First-principles data

compound  space group  case  method  remark  result  measured
Zr₂Nb₅WFe₁₁  P-6m2, #187  double counting: fixed, bands: pbesol, kelvin: 600  PBEsol+DMFT at 600 K with a fixed double counting  -  magnetic-ion share of the DMFT DOS at the gap edge where that share is smaller (0 if gapless or if a wide band sets the gap) 0.00 %  -
AgAlO₂ (silver aluminium oxide)  P6/mmm, #191  -  DFT (r2SCAN)  -  ΔHf -2.00 eV atom⁻¹  -
superfluorous phase B (Mg₁₀Si₃O₁₄F₄)  -  -  G0W0@r2SCAN, before the exciton  -  calculated G0W0 band gap without excitonic effects 8.80 eV  -
BaSnMoO₆  P-1, #2  -  DFT (r2SCAN)  -  mass density 5.56 g/cm^3; formation energy ΔEcp relative to the most competing phases 72 meV/atom; crystal binding energy relative to isolated atoms 5.50 eV atom⁻¹  -
TiSi (titanium monosilicide)  Pnma, #62  without spin polarization  DFT (r2SCAN)  -  ΔHf -0.59 eV atom⁻¹  TiSi (orthorhombic, Pnma): formation enthalpy = -39.2 kcal/mol
CrSiTeO7  P-1  -  r2SCAN+rVV10  the magnetic order is undecided  maximum atomic magnetic moment μ_max 1.94 μB; magnetisation μ0M 0.21 T; abs((N_↑ − N_↓)/(N_↑ + N_↓)) at EF 100 %; energy of the lowest non-ferromagnetic order relative to the ferromagnetic state 0.0 meV per magnetic atom  -
Rh₂SiSe₅  Pnnm, #58  -  r2SCAN+rVV10  -  mass density 6.37 g/cm^3; formation energy ΔEcp relative to the most competing phases 205 meV/atom; crystal binding energy relative to isolated atoms 4.08 eV atom⁻¹; N(EF) 0.58 per eV per atom  -
Nb2MnB4  Immm  -  DFT (r2SCAN)  -  cell volume per atom 10.1 A^3/atom  -
CrV₂CN₂  P3m1, #156  -  DFT (r2SCAN)  -  modulus of rigidity 262 GPa; modulus of elasticity 631 GPa  -
YCrNbO6  Pc  -  r2SCAN+U  -  mass density 5.30 g/cm^3; formation energy ΔEcp relative to the most competing phases 44 meV/atom; N(EF) 0.07 per eV per atom  -
Li2Mn2GeO5  Imm2  (100) surface  DFT (r2SCAN)  -  surface energy per unit area 0.85 J/m^2  -
ordered W₀.₅Mo₀.₅N₂  Pmmn, #59  -  DFT (r2SCAN)  -  cell volume per atom 9.5 A^3/atom  -